DFT results

## Sc$_{2}$Nb$_{2}$C$_{3}$ in C2/m
r2SCAN results
magnitude of e²qQ/h at the Nb site: 65.3 MHz
highest NQR transition frequency for Nb: 10.9 MHz

## Mg2Cd3Se5 in I-4m2
r2SCAN+rVV10 results
B/G ratio: 3.41
longitudinal sound velocity v$_{L}$: 3.93 km s⁻¹
transverse sound velocity: 1.80 km s⁻¹
mean acoustic wave velocity: 2.03 km s⁻¹
Debye temperature θ$_{D}$: 201 K
theoretical minimum κ$_{L}$: 0.46 W m⁻¹ K⁻¹

## Co2As in P-62m
r2SCAN results
⟨ε$_{2}$^inter⟩ (800–2500 nm): 35

## BaS$_{3}$ in P-42$_{1}$m
r2SCAN+rVV10 results
C11: 69.4 GPa
C12: 37.8 GPa
C13: 24.2 GPa
C33: 68.7 GPa
C44: 28.5 GPa
C66: 40.1 GPa

## MnPdAuAl in F-43m
r2SCAN results
plasma energy ħω_p: 7.45 eV
square root of the mean-square Fermi velocity: 9.49 ×10⁵ m/s
electrical resistivity times electron MFP: 8.87 ×10⁻¹⁶ Ω m²
spin polarization P of the electric current: 35 %

## Rb3Hg2F7 in I4/mmm
r2SCAN results
theoretical SOC-corrected minimum direct gap: 3.28 eV

## RhAuBi$_{4}$ in P4/mmm
r2SCAN+rVV10 results
V$_{zz}$(Rh): -1.17 ×10²¹ V/m²
EFG asymmetry parameter η at the Rh site: 0.00
V$_{zz}$(Bi): 22.1 ×10²¹ V/m²
EFG asymmetry parameter η at the Bi site: 0.70
magnitude of e²qQ/h at the Bi site: 225 MHz
highest NQR transition frequency for Bi: 36.0 MHz

## HfTiW in Imma
r2SCAN results
wavelength at the reflectance minimum: 660 nm
R at the reflectance dip: 53 %

## Y$_{3}$AlSi$_{3}$ in Cmcm
r2SCAN results
C11: 168 GPa
C12: 52.1 GPa
C13: 56.3 GPa
C22: 192 GPa
C23: 38.7 GPa
C33: 179 GPa

## Zr$_{2}$CrAl$_{3}$ in P6$_{3}$/mmc
r2SCAN results
absorption cross section per particle volume (C$_{abs}$/V) for a small sphere immersed in water, 400 to 700 nm: 13 μm²/μm³
absorption cross section per particle volume (C$_{abs}$/V) for a small sphere immersed in water, 700 to 1350 nm: 4.0 μm²/μm³

## Ag$_{5}$Sb$_{3}$ in Cmmm
r2SCAN results
interband contribution to ε$_{2}$ at 3 eV: 11
interband contribution to ε$_{2}$ at 5 eV: 5.4

## LaAu$_{6}$In$_{2}$ in Immm
r2SCAN results
product of resistivity and electron mean free path along the least favourable axis: 22.5 ×10⁻¹⁶ Ω m²

## Cs2K4Mg2O5 in C2/m
r2SCAN shifted to the HSE06 gap results
n (E ∥ b, λ = 589 nm): 1.75
RI at 589 nm (36° from the c axis): 1.76
index of refraction at 589 nm along a principal axis tilted 38° from a: 1.80

## BaTmAgSe$_{3}$ in Cmcm
r2SCAN+rVV10 results
electron effective mass for density of states calculations: 0.70 m₀
N$_{c}$ at 300 K: 1.5e+19 cm^-3
gap to the next-higher conduction band: 0.35 eV
m$_{h}$*: 0.62 m₀
hole DOS effective mass: 0.68 m₀
valence-band effective DOS at 300 K: 1.4e+19 cm^-3

## Ba$_{3}$Rh$_{2}$WO$_{9}$ in P6$_{3}$/mmc
r2SCAN results
Ba 5p PDOS per atom integrated over occupied states: 5.9
occupied Ba 5p band centre relative to the VBM: -12.11 eV
Rh 4d PDOS per atom integrated over occupied states: 7.3
occupied Rh 4d band centre relative to the VBM: -2.69 eV
W 5d PDOS per atom integrated over occupied states: 3.1
occupied W 5d band centre relative to the VBM: -5.88 eV

## AgMg(SeO$_{3}$)$_{2}$ in C2/m
r2SCAN results
B/G ratio: 2.28
longitudinal sound velocity v$_{L}$: 4.34 km s⁻¹
transverse sound velocity: 2.28 km s⁻¹
mean acoustic wave velocity: 2.55 km s⁻¹
Debye temperature θ$_{D}$: 311 K
theoretical minimum κ$_{L}$: 0.83 W m⁻¹ K⁻¹